dissociative electron attachment to gas-phase CoHF₂ yielding H⁻ and CoF₂; PBE0-D3(BJ)//ωB97X-D3(BJ) (remark: not checked against measurements); thermochemical threshold energy at 0 K: 0.59 eV
C₂F₂⁻ formation from gas-phase CHF=CF by electron attachment with loss of a neutral hydrogen atom, parent molecule: 1,2-difluorovinyl radical; PBE0-D3(BJ)//ωB97X-D3(BJ) (remark: not checked against measurements); thermochemical threshold energy at 0 K: 2.18 eV
gas-phase dissociative ionization e⁻ + SeMe(iPr) → SeMe⁺ + iPr + 2 e⁻; PBE0-D3(BJ)//ωB97X-D3(BJ) (remark: not checked against measurements); thermochemical threshold energy at 0 K: 11.23 eV
the gas-phase ion-pair formation e⁻ + SiOCl2 → SiOCl⁺ + Cl⁻ + e⁻; CCSD(T)//ωB97X-D3(BJ) (remark: not checked against measurements); thermochemical threshold energy at 0 K: 10.04 eV
the gas-phase dissociative electron attachment e⁻ + Zr(MeCp)Me(OMe) → ZrMe(OMe)⁻ + MeCp; B2GP-PLYP-D3(BJ)//ωB97X-D3(BJ) (remark: not checked against measurements; spin-contaminated); thermochemical threshold energy at 0 K: 4.21 eV
gas-phase dissociative ionization e⁻ + SnCl3(acac) → SnCl3 + acac⁺ (rearranged) + 2 e⁻, acac: acetylacetonato; B2GP-PLYP-D3(BJ)//ωB97X-D3(BJ) (remark: not checked against measurements); thermochemical threshold energy at 0 K: 11.53 eV
gas-phase dissociative ionization e⁻ + Al(OMe) → Al + OCH3⁺ (rearranged) + 2 e⁻; ωB97M-V//ωB97X-D3(BJ) (remark: not checked against measurements); thermochemical threshold energy at 0 K: 12.24 eV
gas-phase dissociative ionization e⁻ + AsH2(OMe) → AsH2 + OCH3⁺ (rearranged) + 2 e⁻; r²SCAN-D4//ωB97X-D3(BJ) (remark: not checked against measurements); thermochemical threshold energy at 0 K: 10.03 eV
the gas-phase ion-pair formation e⁻ + GeMe2F → GeMeF⁺ + CH3⁻ + e⁻; CCSD(T)//ωB97X-D3(BJ) (remark: not checked against measurements); thermochemical threshold energy at 0 K: 10.68 eV
formation of a rearranged SnOCl⁺ ion via e⁻ + SnOCl₂ → SnOCl⁺ + Cl + 2e⁻ in the gas phase; r²SCAN-D4//ωB97X-D3(BJ) (remark: not checked against measurements); thermochemical threshold energy at 0 K: 11.70 eV
gas-phase dissociative ionization e⁻ + SnCp → Sn + Cp⁺ + 2 e⁻; CCSD(T)//ωB97X-D3(BJ) (remark: not checked against measurements; an atom's spin-orbit lowering may be too small); thermochemical threshold energy at 0 K: 10.78 eV
gas-phase dissociative ionization e⁻ + ScCl2(NEtMe) → ScCl(NEtMe)⁺ + Cl + 2 e⁻; ωB97M-V//ωB97X-D3(BJ) (remark: not checked against measurements); thermochemical threshold energy at 0 K: 11.08 eV
appearance of H⁺ from gaseous CHF₂O under electron impact (co-products: COF₂ + 2 e⁻), parent molecule: difluoromethoxy radical; r²SCAN-D4//ωB97X-D3(BJ) (remark: not checked against measurements); thermochemical threshold energy at 0 K: 13.90 eV
the gas-phase dissociative electron attachment e⁻ + NbF2Cl → NbF2⁻ + Cl; ωB97M-V//ωB97X-D3(BJ) (remark: not checked against measurements); thermochemical threshold energy at 0 K: 3.32 eV
the gas-phase dissociative electron attachment e⁻ + SiF3(NHMe) → SiF2(NHMe) + F⁻; B2GP-PLYP-D3(BJ)//ωB97X-D3(BJ) (remark: not checked against measurements); thermochemical threshold energy at 0 K: 3.60 eV
gas-phase dissociative electron attachment e⁻ + Sn(OMe) → Sn⁻ + OCH3; CCSD(T)//ωB97X-D3(BJ) (remark: not checked against measurements); thermochemical threshold energy at 0 K: 1.94 eV